Task: estimate the DFT-r2SCAN result for Ni3Se4Ta (P-43m).
Answer: shear modulus 18.7 GPa, Young's modulus 49.2 GPa, Poisson ratio 0.31, density 6.65 g/cm³, hydrostatic bulk modulus 44.3 GPa and universal anisotropy index 0.85

Task: estimate the DFT-r2SCAN result for MoTi3Zn (Cmcm).
Answer: mean Bader basin volume (Ti) 12.7 Å³, mean Bader basin volume (Mo) 23.0 Å³ and mean Bader basin volume (Zn) 17.4 Å³

Task: estimate the DFT-r2SCAN result for In2NZr4 (I41/amd).
Answer: unscreened plasma energy of free electrons 1.91 eV, least unscreened plasma energy over polarisations 1.81 eV, lowest plasmon 14.92 eV, sunlight absorbed by an opaque piece 45 %, daylight through a 10 nm film 20 % and width of hyperbolic range 0.00 eV

Q: What does DFT-r2SCAN give for CaNi6Zn6 (Immm)?
A: The field gradient Vzz (Ca) is 0.45 ×10²¹ V/m², the field gradient's asymmetry (Ca) is 0.04, the quadrupole coupling size (Ca) is 0.440 MHz and the highest NQR line (Ca) is 0.094 MHz.